Computed values

When In at the Hf position complexed with a H interstitial in monoclinic hafnia (charge +1, spin 1/2, about C1 symmetry, nucleus: Hf with 7 O at 2.05 to 2.27 Å, 2.11 Å from the atom with the most spin) is calculated with DD-PBE0 on HSE06 geometries (remark: the isotropic part lacks core polarization), the A_iso(¹⁷⁷Hf) is -15.6 MHz and the ¹⁷⁷Hf anisotropic hyperfine parameter b (A∥ = a + 2b) is -0.63 MHz.
We ran HSE06 hybrid DFT on Sc on Hf's site next to Y on Zr's site in HfZrO4 (space group Pc) (polar orthorhombic phase, Hf and Zr in alternate (001) planes, charge -1, spin 1/2, about C1 symmetry, nucleus: Hf with 7 O at 2.04 to 2.22 Å, 2.17 Å from the atom with the most spin) (remark: this charge is never the stable one; the isotropic part lacks core polarization) and found that its A_iso(¹⁷⁷Hf) is -19.3 MHz and its ¹⁷⁷Hf anisotropic hyperfine parameter b (A∥ = a + 2b) is -0.68 MHz.